First-principles data

With LAK on r2SCAN geometries, we obtain for an O atom (bonded to 1 Ga and 2 Zn; to 2 Ga and 2 Zn without the defect; 1.71 Å from the defect) at an O vacancy (charge 0; the missing O was bonded to 1 Ga and 2 Zn; nearest metals Ga at 1.6 Å, Zn at 1.7 Å, Zn at 2.1 Å, Zn at 2.9 Å and Ga at 3.0 Å) in low-density a-InGaZnO4 model with ρ = 5.24 g·cm⁻³ (remark: such values missed their lab check; a learned potential made the glass; includes a lasting rearrangement of the glass; the sign means little, as η is near 1) a quadrupole coupling C_Q of ¹⁷O of -4.01 MHz.